Calculated properties

formula  symmetry  case  method  result
CoPdNi$_{2}$Si$_{8}$  Cm, monoclinic  at 6 GPa  SCAN  density of electronic states g(E) within roughly 0.4 eV on either side of the Fermi level 0.168 states/eV per atom
Si$_{8}$C$_{5}$Ge$_{3}$  Pm, monoclinic  at 10 GPa  PW91  density of electronic states g(E) within roughly 0.4 eV on either side of the Fermi level 0.175 states/eV per atom
HfRu2NbO8  P2/m  -  LAK  density of electronic states g(E) within roughly 0.4 eV on either side of the Fermi level 0.340 states/eV per atom
GaSb  Pa$\bar{3}$, cubic  -  PBE+D3(BJ)  density of electronic states g(E) within roughly 0.4 eV on either side of the Fermi level 0.184 states/eV per atom; ΔE relative to P4/mmm -164.8 meV atom⁻¹